CCSD(T)//PBE0-D3(BJ) predicts that the gas-phase reaction [Ga(NHMe)3]2 → 2 Ga(NHMe)3 (remark: not checked against measurements) has a dissociation enthalpy ΔH at 298 K of 172.6 kJ mol⁻¹. ωB97M-V//PBE0-D3(BJ) predicts that the gas-phase reaction [BH2I]2 → 2 BH2I (remark: not checked against measurements) has a dissociation enthalpy ΔH at 298 K of 104.6 kJ mol⁻¹, a Gibbs free energy of reaction at 298 K and 1 bar of 54 kJ mol⁻¹, a Gibbs free energy of reaction at 500 K and 1 bar of 18 kJ mol⁻¹ and a Gibbs free energy of reaction at 700 K and 1 bar of -18 kJ mol⁻¹. ωB97M(2)//PBE0-D3(BJ) gives the gas-phase reaction [ZnMeEt]2 → 2 ZnMeEt (remark: not checked against measurements; the dimer is a loose pair) a dissociation enthalpy ΔH at 298 K of 20.8 kJ mol⁻¹. CCSD(T)//PBE0-D3(BJ) gives the gas-phase reaction [AlH2(SH)]2 → 2 AlH2(SH) (remark: not checked against measurements) a dissociation enthalpy ΔH at 298 K of 153.2 kJ mol⁻¹. PBE0-D3(BJ) gives the gas-phase reaction [In(NEtMe)]2 → 2 In(NEtMe) (remark: not checked against measurements) a dissociation enthalpy ΔH at 298 K of 109.9 kJ mol⁻¹ and a reaction entropy at a temperature of 298 K and a pressure of 1 bar of 190 J/(mol K). CCSD(T)//PBE0-D3(BJ) predicts that the gas-phase reaction [BCl3]2 → 2 BCl3 (remark: not checked against measurements; the dimer is a loose pair) has a dissociation enthalpy ΔH at 298 K of 7.2 kJ mol⁻¹. r²SCAN-D4//PBE0-D3(BJ) predicts that the gas-phase reaction [ZnH(OH)]2 → 2 ZnH(OH) (remark: not checked against measurements) has a dissociation enthalpy ΔH at 298 K of 153.3 kJ mol⁻¹. optB88-vdW//PBE0-D3(BJ) gives the gas-phase reaction Cu2(Me-amd)2 → 2 Cu(Me-amd) (Me-amd: N,N'-dimethylacetamidinate) (remark: not checked against measurements) a ΔH_diss at 298 K of 426.6 kJ mol⁻¹. ωB97M-V//PBE0-D3(BJ) predicts that the gas-phase reaction [Sc(OSiMe3)3]2 → 2 Sc(OSiMe3)3 (remark: not checked against measurements) has a dissociation enthalpy ΔH at 298 K of 310.7 kJ mol⁻¹, a Gibbs free energy of reaction at 298 K and 1 bar of 218 kJ mol⁻¹, a Gibbs free energy of reaction at 500 K and 1 bar of 153 kJ mol⁻¹ and a Gibbs free energy of reaction at 700 K and 1 bar of 90 kJ mol⁻¹. PBE0-D3(BJ) gives the gas-phase reaction [Be(OH)2]2 → 2 Be(OH)2 (remark: not checked against measurements) a dissociation enthalpy ΔH at 298 K of 217.2 kJ mol⁻¹ and a reaction entropy at a temperature of 298 K and a pressure of 1 bar of 177 J/(mol K). ωB97M(2)//PBE0-D3(BJ) predicts that the gas-phase reaction [FeBr2]2 → 2 FeBr2 (remark: a ground state's spin is unsure) has a dissociation enthalpy ΔH at 298 K of 152.6 kJ mol⁻¹. CCSD(T)//PBE0-D3(BJ) gives the gas-phase reaction [InMe2Br]2 → 2 InMe2Br a dissociation enthalpy ΔH at 298 K of 127.8 kJ mol⁻¹. ωB97M-V//PBE0-D3(BJ) predicts that the gas-phase reaction [BMe2(NEt2)]2 → 2 BMe2(NEt2) (remark: not checked against measurements) has a dissociation enthalpy ΔH at 298 K of 22.2 kJ mol⁻¹, a Gibbs free energy of reaction at 298 K and 1 bar of -64 kJ mol⁻¹, a Gibbs free energy of reaction at 500 K and 1 bar of -117 kJ mol⁻¹ and a Gibbs free energy of reaction at 700 K and 1 bar of -167 kJ mol⁻¹. optB88-vdW//PBE0-D3(BJ) gives the gas-phase reaction Hf2Cl8 → 2 HfCl4 (remark: not checked against measurements) a ΔH_diss at 298 K of 26.6 kJ mol⁻¹. r²SCAN-D4//PBE0-D3(BJ) gives the gas-phase reaction W2O2F8 → 2 WOF4 (remark: not checked against measurements) a ΔH_diss at 298 K of 57.4 kJ mol⁻¹. r²SCAN-D4//PBE0-D3(BJ) predicts that the gas-phase reaction [LaBr3]2 → 2 LaBr3 (remark: not checked against measurements) has a dissociation enthalpy ΔH at 298 K of 182.5 kJ mol⁻¹.